First-principles data

- PdHfSi (Pnma): HSE06+SOC S_undoped(300 K) 2 μV K⁻¹, S_undoped(600 K) -1 μV K⁻¹, S_undoped(900 K) -7 μV K⁻¹